Computed values

formula, symmetry, system, theory, ionization potential [eV]
In₃GaAl₂N₆, "C2, No. 5", "(100) face, 5.0 Å thin film", hybrid DFT (HSE06), 5.63
KErTe₂, "R-3m, No. 166", "(11-20) face, 4.4 Å thin film", hybrid DFT (HSE06), 5.54